Crystal; Case; Theory; Remark; Energy of the saddle point relative to the starting site (without zero-point energy) [eV]
outward diffusion of O at the Pt(111) surface; the most weakly bound atom of an adsorbed layer of 14.8 O atoms/nm² (7 per cell), with the others left on the surface, from its most stable site 2.15 to 4.3 Å deep to that up to 2.15 Å deep; rev-vdW-DF2; "not checked against measurements; metastable, as a structure with a displaced host atom lies lower; the saddle leads to a state with a displaced host atom; not the effective barrier, as the route passes a lower minimum that would trap the atom"; 0.60
out-diffusion of silicon at the Al-terminated (001) surface of θ-CuAl2; 1.4 Si atoms/nm², from its most stable site 2.15 to 5 Å deep to that on the surface; BEEF-vdW on rescaled rev-vdW-DF2 geometries; "not checked against measurements; metastable, as a structure with a displaced host atom lies lower; a lower minimum on the inner side makes the barrier from there higher; the saddle leads to a state with a displaced host atom; not the effective barrier, as the route passes a lower minimum that would trap the atom"; 0.23
inward H diffusion at Ru(0001); the most weakly bound atom of an adsorbed layer of 15.7 H atoms/nm² (9 per cell), with the others left on the surface, from its most stable site up to 2.15 Å deep to that 2.15 to 4.3 Å deep; r2SCAN+rVV10 on rescaled rev-vdW-DF2 geometries; "not checked against measurements; not the effective barrier, as the route passes a lower minimum that would trap the atom"; 0.67
outward diffusion of O at the Si-terminated CoSi2(111) surface; the most weakly bound atom of an adsorbed layer of 10.1 O atoms/nm² (5 per cell), with the others left on the surface, from its most stable site 2.58 to 5.16 Å deep to that up to 2.58 Å deep; BEEF-vdW on rescaled rev-vdW-DF2 geometries; "not checked against measurements; the thin clean slab is slightly more stable with its upper planes slid; the layer reconstructs the surface, and other reconstructions may be lower; metastable, as a structure with a displaced host atom lies lower; the saddle leads to a state with a displaced host atom; not the effective barrier, as the route passes a lower minimum that would trap the atom"; 0.44
outward diffusion of O at the Ir(111) surface; the most weakly bound atom of an adsorbed layer of 5.2 O atoms/nm² (3 per cell), with the others left on the surface, from its most stable site 2.15 to 4.3 Å deep to that up to 2.15 Å deep; r2SCAN+rVV10 on rescaled rev-vdW-DF2 geometries; "not checked against measurements; not the effective barrier, as the route passes a lower minimum that would trap the atom"; 2.07
outdiffusion of phosphorus at the ScSi(010) surface with Sc termination; axes c < a < b, 1.7 P atoms/nm², from its most stable site 2.15 to 4.3 Å deep to that on the surface; rev-vdW-DF2; "not checked against measurements; run without spin, though it may be magnetic; the saddle leads to a state with a displaced host atom; not the effective barrier, as the route passes a lower minimum that would trap the atom"; 0.88
outward diffusion of O at the Rh(100) surface; 1.7 O atoms/nm², from its most stable site 2.15 to 4.3 Å deep to that up to 2.15 Å deep; rev-vdW-DF2; "not checked against measurements; the saddle leads to a state with a displaced host atom; not the effective barrier, as the route passes a lower minimum that would trap the atom"; 1.41
outdiffusion of fluorine at the Al3Ti(110) surface with Al termination; the most weakly bound atom of an adsorbed layer of 5.7 F atoms/nm² (4 per cell), with the others left on the surface, from its most stable site 2.15 to 5 Å deep to that up to 2.15 Å deep; RPBE on rescaled rev-vdW-DF2 geometries; "not checked against measurements; not the effective barrier, as the route passes a lower minimum that would trap the atom"; 0.06